Formula, Space group, System, Method, Remark, Result
V2Mn5Co2Ga3, Immm, (110) surface, r2SCAN, -, work function 4.07 eV
Cu2NiGeO4, C2/m, temperature: 300, Boltzmann equation in the hybrid HSE06, without scattering by spins, "κ_l,avg (HSE06, T = 300 K) 28.8 W/(m K); lattice thermal conductivity along the least conductive direction at 300 K (BTE, HSE06) 20.87 W/(m K); κ_L,max/κ_L,min at 300 K (HSE06, BTE) 1.95"
MnCoNiSi, F-43m, -, r2SCAN, -, calculated energy gap 0.00 eV
CsKAl2O4, P-1, temperature: 300, "Boltzmann equation in PET-MAD, on a structure that the potential relaxed and DFT didn't", -, "fractional contribution of the wave-like channel to κ_ph at T = 300 K from the BTE using a machine-learning potential (MLP) 30.11 %; fraction of the scattering of heat-carrying phonons arising from four-phonon (4ph) processes at 300 K in a Boltzmann transport calculation with a machine learning interatomic potential (MLIP) 12.1 %; phonon mean free path at 50% cumulative lattice thermal conductivity at 300 K (BTE, machine-learning potential) 2.5 nm; phonon thermal conductivity along a at 300 K from the BTE with MLIP force constants 2.81 W/(m K); b-axis lattice thermal conductivity at 300 K (machine-learned interatomic potential, phonon BTE) 0.88 W/(m K); c-axis phonon thermal conductivity κ_ph at T = 300 K (Boltzmann transport equation, MLFF) 2.56 W/(m K)"